Simulation summary

Calculations on CsAlS2 [C2/c] with DFT (r2SCAN) yield a shear modulus of 9 GPa and a Young's modulus of 22 GPa.

With DFT (r2SCAN), we obtain for ScNiZnAl [F-43m] a shear modulus of 53 GPa and a Young's modulus of 139 GPa.

With r2SCAN+rVV10, we obtain for Zr(CN2)2 [Pbcn, #60] a shear modulus of 19 GPa and a Young's modulus of 50 GPa.

With DFT (r2SCAN), we obtain for BeZn8As6 [Cmm2] a shear modulus of 36 GPa and a Young's modulus of 93 GPa.

Calculations on Ta10Ga5GeC2 [P1, #1] with DFT (r2SCAN) yield a shear modulus of 84 GPa and a Young's modulus of 220 GPa.

With DFT (r2SCAN), we obtain for Cu3Rh4O8 [R-3m, #166] a shear modulus of 41 GPa and a Young's modulus of 113 GPa.

Calculations on Tm8SiP6 [Fm-3m, #225] with DFT (r2SCAN) yield a shear modulus of 60 GPa and a Young's modulus of 145 GPa.

Calculations on ScTaCo2Bi2 [I-42d, #122] with DFT-PBEsol yield a shear modulus of 69 GPa and a Young's modulus of 177 GPa.

With DFT-PBEsol, we obtain for Ti2NbGeC [Cmcm, #63] a shear modulus of 111 GPa and a Young's modulus of 277 GPa.

With DFT (r2SCAN), we obtain for Sc2Fe [P-1, #2] a shear modulus of 29 GPa and a Young's modulus of 76 GPa.

With DFT-PBEsol, we obtain for LiMgAu2Sn2 [P-4m2, #115] a shear modulus of 22 GPa and a Young's modulus of 61 GPa.

With r2SCAN+rVV10, we obtain for LaYTe4S2 [Amm2] a shear modulus of 27 GPa and a Young's modulus of 68 GPa.

With DFT (r2SCAN), we obtain for NiSc4N4H [I4/mmm, #139] a shear modulus of 140 GPa and a Young's modulus of 339 GPa.

With r2SCAN+rVV10, we obtain for MgAlAsSe [R3m, #160] a shear modulus of 28 GPa and a Young's modulus of 72 GPa.

With r2SCAN+rVV10, we obtain for Na3Li2CaNbNiAs4 [P1, #1] a shear modulus of 29 GPa and a Young's modulus of 73 GPa.

With r2SCAN+rVV10, we obtain for Ga5Al10Sb8As7 [C2, #5] a shear modulus of 38 GPa and a Young's modulus of 96 GPa.

With DFT (r2SCAN), we obtain for CdHfN2 [P3m1, #156] a shear modulus of 63 GPa and a Young's modulus of 170 GPa.

Calculations on ScZr4B6C2 [R-3m, #166] with DFT (r2SCAN) yield a shear modulus of 204 GPa and a Young's modulus of 470 GPa.

With r2SCAN+U, we obtain for CrO(OH) [Pmn2_1, #31] a shear modulus of 115 GPa and a Young's modulus of 286 GPa.

Calculations on InTaCl3 [R-3, #148] with r2SCAN+rVV10 yield a shear modulus of 8 GPa and a Young's modulus of 23 GPa.

With r2SCAN+rVV10, we obtain for Li2HgSiSe4 [Pmn2_1, #31] a shear modulus of 15 GPa and a Young's modulus of 39 GPa.

With r2SCAN+rVV10, we obtain for RbAlTe2 [I4/mcm, #140] a shear modulus of 15 GPa and a Young's modulus of 36 GPa.

Calculations on perovskite CdSnO3 with DFT (r2SCAN) yield a shear modulus of 83 GPa and a Young's modulus of 216 GPa.

Calculations on YTaRu4Sn2 [P4/mmm, #123] with DFT (r2SCAN) yield a shear modulus of 110 GPa and a Young's modulus of 278 GPa.